First-principles data

Formula & System & Functional & Remark & Solute segregation energy to the energetically preferred site from a substitutional site in bulk RuAl (negative if bound) [eV] \\
\hline
Sn substituting for Al at the Σ3 (112)[1-10] symmetric tilt grain boundary in RuAl with the CsCl structure & areal solute density 1/0.87 nm⁻² & GGA-PBEsol & not checked against measurements & -0.11 \\